Computed values

We ran r2SCAN+rVV10//rev-vdW-DF2 on the reaction RuCl2(CO)3* → RuCl2(CO)2* + CO* on Ru/Si-terminated CsCl-type RuSi(110) precovered with 5.1 Cl per nm² (lateral cell area: 0.97 nm²) (remark: the same calculation in rev-vdW-DF2 missed its lab check on clean surfaces' barriers; the surface itself rearranges; an adsorbed state may be short-lived; the saddle has no imaginary mode on a rigid slab; the layer rearranges into a higher form than its reference, and a lower one may exist) and found that its reaction barrier measured from the adsorbed reactant is 0.64 eV.

We ran r2SCAN+rVV10 on a regular Hf-O bond near the interface of an amorphous HfO2 film on monolayer WS2 (2.2 Å into the amorphous HfO2 from interface 1, total charge 0, reaction: Hf-O + HF → Hf-F + H-O) (remark: one path at one site in one model; not checked against measurements) and found that its final-state energy on the reaction path, measured from the unreacted neutral site and isolated HF is -1.20 eV.

When the gas-phase protolysis MoO2(acac)2 + H2O2 → MoO2(acac)(OOH) + Hacac (Hacac: acetylacetone (enol), acac: acetylacetonate) is calculated with transition-state theory with Eckart tunneling on PBE0-D3(BJ)//ωB97X-D3(BJ) (remark: the same calculation in ωB97M-V missed its lab check on rates), the common logarithm of the high-pressure limiting rate coefficient in cm³ molecule⁻¹ s⁻¹ at 100 °C is -14.5, the common logarithm of the high-pressure limiting rate coefficient in cm³ molecule⁻¹ s⁻¹ at 200 °C is -14.5, the common logarithm of the high-pressure limiting rate coefficient in cm³ molecule⁻¹ s⁻¹ at 300 °C is -14.5 and the common logarithm of the high-pressure limiting rate coefficient in cm³ molecule⁻¹ s⁻¹ at 400 °C is -14.5.

We ran r2SCAN+rVV10 on a short-circuited Pt(111)/wurtzite Al0.67Sc0.33N(0001)/Pt(111) capacitor (8 cation planes thick, ordered alloy with zigzag chains of the rarer cation, fcc Pt strained to fit the film, abrupt single-domain model, with Ta in place of the metal of the electrode's first plane at its top interface, polarized away from the top interface, planes counted from the interface that the polarization points away from) (remark: not checked against measurements; an electrode reconstructed) and found that its out-of-plane polar off-centering of cations relative to anions in cation plane 7 is 0.54 Å and its out-of-plane polar off-centering of cations relative to anions in cation plane 8 is 0.60 Å.

We ran r2SCAN+rVV10 on Rh(111) + 1.3 Cl/nm² (adsorbed on the bare surface) (A = 0.75 nm² per surface cell) (remark: its electronic state is in doubt; r2SCAN+rVV10's magnetism here may be an artefact) and found that its total number of ruptured back bonds in the cell is 0.

We ran B3LYP-D4/C-PCM on the first intermediate in the aqueous cleavage of the Si-O bond of Si(OH)3-OAs(OH)2 (a cluster model of arsenic-doped oxide) by HF with H3PO4 (3 further explicit waters, etchant at 1 mol/L, its parts already together, associative path; at this point: adduct) and found that its Si–O distance to the leaving group is 1.690 Å, its length of the new Si-F bond is 1.735 Å and its entering group–reaction centre–leaving group bond angle is 90 deg.

We ran r2SCAN ΔSCF on r2SCAN+rVV10 geometries on a surface Ta atom (bonded to H and 10 Ta, and to C of the adsorbate; 0.1 Å above the adsorbate-free surface's top heavy atom; one of 3 alike) beside the adsorbed product of the step Et* → CH2=CH2* + H* (earlier: Et is adsorbed alone) on bare Ta(110) (coverage 0.81 per nm²) (remark: the product may have lower forms) and found that its EB(Ta 4f7/2) (EF = 0, calibrated to one experimental line) is 22.16 eV, its Ta 4f7/2 core-level shift with respect to the substrate line is 0.60 eV, its initial-state term of ΔEB(Ta 4f7/2) relative to the substrate line is 0.65 eV and its core-hole screening contribution to the Ta 4f7/2 BE shift relative to the substrate signal is -0.05 eV.

We ran optB88-vdW//rev-vdW-DF2 on Ru(C2H5)Cp(CO)2 adsorbed on Ru(0001) precovered with 7.5 NH per nm² (1.59 nm² cell) (remark: the same calculation in rev-vdW-DF2 missed its lab check on clean surfaces; the layer has a lower arrangement that the search missed) and found that its adsorption energy penalty vs. the clean surface (positive = weaker binding) is 0.74 eV.

We ran LAK on r2SCAN geometries on an O atom (bonded to 3 In and 1 Zn at 2.03 to 2.34 Å) in In-Ga-Zn oxide (amorphous, 5:1:6 metal atomic ratio) (undefected host, quenched structure no. 5) (remark: such values missed their lab check; a learned potential made the glass) and found that its ¹⁷O quadrupole coupling constant (C_Q) is -3.06 MHz.

We ran r2SCAN+rVV10 on a 6-atom Ru cluster on monolayer MoTe2 (remark: this method missed its lab check; reactions weren't searched for, so a lower one may exist) and found that its energy difference E(surface bonds broken) − E(lowest intact form) is -10.82 eV.

We ran LAK on r2SCAN geometries on an O atom (bonded to 1 In, 1 Ga and 2 Zn at 1.91 to 2.39 Å) in In-Ga-Zn oxide (amorphous, 1:2:1 metal atomic ratio) (undefected host, quenched structure no. 5) (remark: such values missed their lab check; a learned potential made the glass) and found that its ¹⁷O quadrupole coupling constant (C_Q) is 4.25 MHz.

We ran optB86b-vdW on r2SCAN geometries on nickel diffusion via vacancies in orthorhombic rhodium monosilicide (RhSi) [Pnma, orthorhombic] (replacing silicon, paired with a silicon vacancy, b the shortest and c the longest axis) (remark: not checked against measurements; activation energies built on it missed their lab check) and found that its activation energy for migration in the [010] direction is 0.40 eV, its upper bound on the 3D migration barrier is 1.64 eV and its energy of the highest solute–vacancy exchange transition state above the lowest-energy solute–vacancy pair is 0.22 eV.

We ran r²SCAN on carbon at the oxygen position in A-lanthanum(III) oxide (spin magnetic moments of 1 and 0 μB in charge states -1 and -2, respectively) and found that its ΔQ (-1/-2) is 2.06 amu^½ Å and its maximum atomic displacement between charge states -1 and -2 is 0.06 Å.

When an extra Pd atom in amorphous Ta50N32O18 (relaxed from the largest voids, mean over sites) is calculated with r²SCAN (remark: not checked against measurements; a learned potential made the glass; the glass settled further at some sites), the heat of solution relative to bulk Pd is 0.92 eV.

We ran r2SCAN on HSE06 geometries on Si on Ga's site next to interstitial H in zinc-blende GaAs [F-43m] (charge +1, spin 1/2, about C3v symmetry, nucleus: Si with 1 H at 1.54 Å and 3 As at 2.36 Å, part of the defect, 3.4 Å from the atom with the most spin) (remark: this charge is never the stable one) and found that its Voronoi atomic spin population ρ is 0.138 electrons.

We ran HSE06 on r2SCAN geometries on an O atom (bonded to 1 In, 1 Ga and 1 Zn; 3.94 Å from the defect) at an O vacancy (charge +2; the missing O was bonded to 2 Ga; nearest metals Ga at 1.6 Å, Ga at 2.7 Å, Zn at 2.8 Å, Ga at 3.1 Å and In at 3.5 Å) in In-Ga-Zn oxide (amorphous, 1:3:2 metal atomic ratio) (remark: such values missed their lab check; a learned potential made the glass; includes a lasting rearrangement of the glass) and found that its ¹⁷O quadrupole coupling constant (C_Q) is -4.45 MHz.

When an O atom (bonded to 1 In, 1 Ga and 1 Zn at 1.89 to 2.11 Å) in In-Ga-Zn oxide (amorphous, 2:3:1 metal atomic ratio) (undefected host, quenched structure no. 6) is calculated with r2SCAN with semicore states (remark: such values missed their lab check; a learned potential made the glass), the ¹⁷O quadrupole coupling constant (C_Q) is 4.81 MHz.

When interstitial hydrogen in amorphous gallium zinc oxide (Ga:Zn = 2:1) (mean of the samples) is calculated with HSE06 (relaxed in HSE06) + transition-state theory with r2SCAN prefactors (remark: a learned potential made the glass; the activation energy is too high, to judge by measurements), the base-10 logarithm of the defect diffusivity in cm²/s at 100 °C, Fermi energy at the conduction band edge, with trapping at charge -1 is -18.8.

When Bi on W's site in WSi2 [I4/mmm] (rich limits set by the pure elements or spontaneous vacancies, ignoring other compounds) is calculated with optB86b-vdW on r2SCAN geometries (remark: not checked against measurements; may not be converged with the cell's size), the dissolution energy of Bi from bulk Bi (W-rich) is 7.43 eV and the dissolution energy of Bi from bulk Bi (Si-rich) is 6.51 eV.

When In interstitial in a-Y2O3 (in charge state +3, EF = (E_VBM + E_CBM)/2, averaged over the most favourable site per cell) is calculated with DD-PBE0 on r2SCAN geometries (remark: not checked against measurements; a learned potential made the glass), the incorporation energy relative to an isolated In atom is -2.55 eV.

When silicon at the aluminum position adjacent to zirconium at the aluminum position in aluminium nitride (AlN) (charge +1, spin 1/2, about C1 symmetry, nucleus: Al with 4 N at 1.87 to 1.92 Å, 2.99 Å from the atom with the most spin) is calculated with HSE (remark: the isotropic part lacks core polarization), the isotropic component of the aluminum-27 hyperfine interaction is 24.4 MHz and the ²⁷Al anisotropic hyperfine constant b (A∥ = a + 2b) is -0.35 MHz.

When ZB ZnO containing tin dopants on 2.08% of cation sites and compensating cation vacancies at a site fraction of 2.08% (fully relaxed Zn46SnO48 supercell, one special quasi-random structure) is calculated with r2SCAN+rVV10, the crystal volume per cation-sublattice site is 23.53 Å3.

We ran HSE06 ΔSCF on r2SCAN+rVV10 geometries on an N atom (in C7H12NZr; bonded to 2 C and Zr) of the adsorbed product of the step O-Zr(C5H5)(NMe2)2* → O-ZrH(C5H5)(NMe2)* + MeN=CH2 (earlier: ZrCp(NMe2)3 binds at O-H and loses NMe2 as HNMe2) on α-cristobalite SiO2(101) surface with 4.9 single silanol groups per nm² (adsorbed at a surface density of 0.61 × 10¹⁴ per cm²) (remark: not checked against measurements; the product may have lower forms) and found that its ΔBE N 1s vs. isolated ZrCp(NMe2)3 molecule (N bonded to 2 C and Zr, 3-atom average) is 0.81 eV.

We ran rev-vdW-DF2 on an atom of fluorine bound to the silicon-terminated (10-12) face of TaSi2 already covered with 3.9 chlorine atoms per square nanometer (lateral cell area: 1.53 nm²) and found that its net QTAIM charge on the adsorbate is -0.87 e, its ΔΦ_ads is -0.10 eV and its highest-frequency harmonic mode of the adsorbate is 595 cm-1.